{"compound": "TMS-functionalized α-cristobalite SiO2(101) with 2.4 O-TMS and 2.4 OH per nm²", "system": "C atom (in a molecule with no bond to the surface; bonded to H, C and N; one of 2 alike) of intact adsorbed 1,3-dimethylimidazol-2-ylidene, surface concentration Γ = 0.61 nm⁻²", "method": "HSE06 ΔSCF on r²SCAN+rVV10 geometries", "remark": "not checked against measurements; one of several forms of this termination", "core-level C 1s binding-energy shift (relative to C bonded to H, C and N in gaseous IMe) [eV]": 0.09}